Computed values

compound; symmetry; theory; result
Ba2MgIr4Si4; No. 63; DFT-r2SCAN; states at the Fermi level 0.44 per eV per atom
Ce2SbON; No. 119; DFT-r2SCAN; "energy above hull 6 meV/atom; cohesive energy 5.85 eV/atom; density 7.14 g/cm³; formation energy with spin-orbit coupling -2.237 eV/atom"
YRuAl11; No. 12; DFT-r2SCAN; "states at the Fermi level per eV per atom of its element (Y 4d) 0.57; states at the Fermi level per eV per atom of its element (Ru 4d) 0.49; states at the Fermi level per eV per atom of its element (Al 3p) 0.21"
NaBaP3O9; No. 19; DFT-r2SCAN; "elastic constant (C11) 52.4 GPa; elastic constant (C12) 30.1 GPa; elastic constant (C13) 18.8 GPa; elastic constant (C22) 74.2 GPa; elastic constant (C23) 21.3 GPa; elastic constant (C33) 86.7 GPa"